| Crystal | Symmetry | Functional | Result |
|---|---|---|---|
| Hf₅In₂B₈ (hafnium indium boride) | R-3m | r2SCAN | elongation ratio of the Wulff shape 1; equilibrium crystal shape (ECS) flatness 5.13; percentage area of the main crystallographic form in the equilibrium habit 73 %; mean surface energy of the equilibrium morphology 1.03 J/m2; formation energy E_f of 5 nm NPs -0.724 eV per atom; degree of sphericity of the equilibrium crystal habit 0.61 |
| Tl₂VF₄ (thallium vanadium fluoride) | I4/mmm | r2SCAN+U | elongation ratio of the Wulff shape 1; equilibrium crystal shape (ECS) flatness 2.8; percentage area of the main crystallographic form in the equilibrium habit 57 %; mean surface energy of the equilibrium morphology 0.27 J/m2; formation energy E_f of 5 nm NPs -2.350 eV per atom; degree of sphericity of the equilibrium crystal habit 0.76 |
| ZnBe₃Te₄ (zinc beryllium telluride) | P-43m | r2SCAN+rVV10 | elongation ratio of the Wulff shape 1; equilibrium crystal shape (ECS) flatness 1; percentage area of the main crystallographic form in the equilibrium habit 100 %; mean surface energy of the equilibrium morphology 0.53 J/m2; formation energy E_f of 5 nm NPs -0.359 eV per atom; degree of sphericity of the equilibrium crystal habit 0.90 |
| Ca₅Ge₃H | I4/mcm | r2SCAN | elongation ratio of the Wulff shape 1; equilibrium crystal shape (ECS) flatness 1.02; percentage area of the main crystallographic form in the equilibrium habit 54 %; mean surface energy of the equilibrium morphology 0.77 J/m2; formation energy E_f of 5 nm NPs -0.592 eV per atom; degree of sphericity of the equilibrium crystal habit 0.93 |
| AgCuPt₂Sr₅Sb₄Cl₂ | P2/m | r2SCAN+rVV10 | elongation ratio of the Wulff shape 1; equilibrium crystal shape (ECS) flatness 4.3; percentage area of the main crystallographic form in the equilibrium habit 71 %; mean surface energy of the equilibrium morphology 0.39 J/m2; formation energy E_f of 5 nm NPs -1.203 eV per atom; degree of sphericity of the equilibrium crystal habit 0.64 |
| intermetallic KThPt₄ | R32 | r2SCAN | elongation ratio of the Wulff shape 1; equilibrium crystal shape (ECS) flatness 2.49; percentage area of the main crystallographic form in the equilibrium habit 51 %; mean surface energy of the equilibrium morphology 0.77 J/m2; formation energy E_f of 5 nm NPs -0.652 eV per atom; degree of sphericity of the equilibrium crystal habit 0.81 |
| CsRb5BaBi4Zr4O18 | P2/m | r2SCAN | elongation ratio of the Wulff shape 1.07; equilibrium crystal shape (ECS) flatness 8.19; percentage area of the main crystallographic form in the equilibrium habit 80 % |
| BaSr₃Bi₂O (barium strontium bismuth oxide) | I4mm | r2SCAN+rVV10 | elongation ratio of the Wulff shape 1; mean surface energy of the equilibrium morphology 0.64 J/m2 |
| V₆O₁₃ (vanadium oxide) | C2/m | r2SCAN | elongation ratio of the Wulff shape 1.16; equilibrium crystal shape (ECS) flatness 1.88; percentage area of the main crystallographic form in the equilibrium habit 50 %; mean surface energy of the equilibrium morphology 0.63 J/m2; formation energy E_f of 5 nm NPs -2.523 eV per atom; degree of sphericity of the equilibrium crystal habit 0.79 |
| PbIn₂Ti₃Hf₄B₆N₂ | P3m1 | r2SCAN | elongation ratio of the Wulff shape 1; equilibrium crystal shape (ECS) flatness 5.56; percentage area of the main crystallographic form in the equilibrium habit 73 %; mean surface energy of the equilibrium morphology 0.82 J/m2; formation energy E_f of 5 nm NPs -0.873 eV per atom; degree of sphericity of the equilibrium crystal habit 0.59 |
| FrRu₂P₂ (francium ruthenium phosphide) | P4/nmm | r2SCAN | elongation ratio of the Wulff shape 1; equilibrium crystal shape (ECS) flatness 2.07; percentage area of the main crystallographic form in the equilibrium habit 51 %; mean surface energy of the equilibrium morphology 0.46 J/m2; formation energy E_f of 5 nm NPs -0.253 eV per atom; degree of sphericity of the equilibrium crystal habit 0.83 |
| Bi₅Nb₂O₁₂ (bismuth niobium oxide) | C2/m | r2SCAN | elongation ratio of the Wulff shape 1.06; equilibrium crystal shape (ECS) flatness 1.99; degree of sphericity of the equilibrium crystal habit 0.83 |
| RbVN₂ (rubidium vanadium nitride) | Pbca | r2SCAN+rVV10 | elongation ratio of the Wulff shape 1; equilibrium crystal shape (ECS) flatness 1.03; percentage area of the main crystallographic form in the equilibrium habit 37 %; mean surface energy of the equilibrium morphology 1.46 J/m2; formation energy E_f of 5 nm NPs -0.792 eV per atom; degree of sphericity of the equilibrium crystal habit 0.93 |
| Sc5Mg2Hf2Ga4B16 | P-6m2 | r2SCAN | elongation ratio of the Wulff shape 1; equilibrium crystal shape (ECS) flatness 3.22; percentage area of the main crystallographic form in the equilibrium habit 62 %; mean surface energy of the equilibrium morphology 1.45 J/m2 |
| Nb₂F₅ (niobium fluoride) | Im-3m | r2SCAN | elongation ratio of the Wulff shape 1; equilibrium crystal shape (ECS) flatness 1; mean surface energy of the equilibrium morphology 0.43 J/m2; formation energy E_f of 5 nm NPs -2.989 eV per atom; degree of sphericity of the equilibrium crystal habit 0.92 |
| KNbO2 | P21/m | r2SCAN+rVV10 | elongation ratio of the Wulff shape 1.07; equilibrium crystal shape (ECS) flatness 1.39; percentage area of the main crystallographic form in the equilibrium habit 37 %; mean surface energy of the equilibrium morphology 0.78 J/m2; formation energy E_f of 5 nm NPs -2.183 eV per atom; degree of sphericity of the equilibrium crystal habit 0.85 |